Calculated properties

PBEsol ΔSCF on r²SCAN+rVV10 geometries gives a surface Zn atom (bonded to 3 O, and to F of the adsorbate; 1.6 Å below the adsorbate-free surface's top heavy atom; one of 2 alike) beside reacted ClF3 (split into ClF2 (on In and O) and F (on Zn)) on bare amorphous InGaZnO4 (coverage 0.86 per nm²) (remark: its lab check passed, but had no case like this; one small patch, and a learned potential made the glass; its calibration, in a metal, may not carry over; other products may be lower) a core-level Zn 2p3/2 binding energy (from the vacuum level of the adsorbate-free surface, calibrated to one measured line) of 1027.23 eV.
r²SCAN ΔSCF on r²SCAN+rVV10 geometries gives a surface Zn atom (bonded to 3 O, and to Cl of the adsorbate; level with the adsorbate-free surface's top heavy atom; one of 4 alike) beside the adsorbed product of the step HfCl4 → HfCl3* + Cl* on bare (10-10) facet of hexagonal wurtzite ZnO (coverage 0.75 per nm²) (remark: its lab check passed, but had no case like this; its calibration, in a metal, may not carry over; the product may have lower forms) a core-level Zn 2p3/2 binding energy (from the vacuum level of the adsorbate-free surface, calibrated to one measured line) of 1026.51 eV.